DFT results

According to BEEF-vdW, a calcium substitutional on erbium in tetragonal ErPd₂Si₂ (I4/mmm, no. 139) (1/5 substitution) has a density of states within about 0.4 eV of the Fermi energy of 1.083 states/eV per atom, a spin polarization near the Fermi level of -52.79 %, a M_tot per cell of 10.18 μB and a highest spin magnetic moment among all atomic sites of 2.517 μB.
At the r2SCAN+SOC level, NbB2 (P-3m1) shows a density of states within about 0.4 eV of the Fermi energy of 0.332 states/eV per atom.
According to r2SCAN, W substituting for U in U2N3 (P-3m1) (1 in 12) has a density of states within about 0.4 eV of the Fermi energy of 0.648 states/eV per atom, a spin polarization near the Fermi level of 82.88 %, a M_tot per cell of 18 μB and a highest spin magnetic moment among all atomic sites of 1.931 μB.
According to HSE06, a phosphorus substitutional on nickel (site 2 of 2) in T′-La438 (1/6 substitution) has a density of states within about 0.4 eV of the Fermi energy of 0.067 states/eV per atom, a spin polarization near the Fermi level of 61.27 %, a M_tot per cell of 5 μB and a highest spin magnetic moment among all atomic sites of 1.295 μB.